Calculated properties

According to PBEsol+SOC, MgAu2Ga (space group Fm-3m) (+2.4% biaxial strain in the (001) plane) has a density of states within about 0.2 eV of the Fermi level of 0.292 states/eV per atom.

According to DFT (PBEsol), FeCo5Al4 (space group P4/mmm) (at a pressure of 5 GPa) has a density of states within about 0.2 eV of the Fermi level of 0.475 states/eV per atom, a spin polarisation near the Fermi level of 6.64 % and a largest spin moment on one atom of 2.736 μB.

According to SCAN, Mg7Cd (space group P-6m2) (remark: doubtful) has a density of states within about 0.2 eV of the Fermi level of 0.282 states/eV per atom.

At the DFT (r2SCAN) level, B20 MnSi (space group P213) (+1% uniaxial deformation along [001]) shows a density of states within about 0.2 eV of the Fermi level of 0.257 states/eV per atom, a spin polarisation near the Fermi level of -46.09 % and a largest spin moment on one atom of 2.276 μB. In experiments on unstrained MnSi (cubic B20, P213), the ordered moment is 0.4 μB (for Mn, helimagnetic ordered state).